DFT results

| Formula | Space group | Case | Theory | Result |
|---|---|---|---|---|
| LiTiPtTl | #216 | - | LDA | formation energy per atom -0.5 eV per atom |
| Y$_{2}$AgGe | #38 | - | HSE06 | mean density of states in a window of roughly ±0.2 eV centred on E$_{F}$ 0.452 states/eV per atom; mean Fermi velocity ⟨v$_{F}$⟩ 3.490 10⁵ m/s; shear modulus (VRH average) 45.52 GPa; E$_{VRH}$ 113.2 GPa; Voigt-Reuss-Hill Poisson ratio ν$_{VRH}$ 0.244; longitudinal sound velocity v$_{l}$ (polycrystalline) 4.688 km s⁻¹ |
| Rb$_{2}$K$_{2}$SeS | #31 | (010)-plane biaxial strain: -1% | r2SCAN | distance from K to its farthest first-shell neighbor 3.318 Å; out-of-plane strain ε$_{⊥}$ for the (010) orientation 0.874 % |
| L10 CoPt | - | -1.2% strain applied along the [110] axis | BEEF-vdW | lowest q = 0 optical phonon frequency ν$_{opt}$ (minus sign if imaginary) 143.7 cm-1 |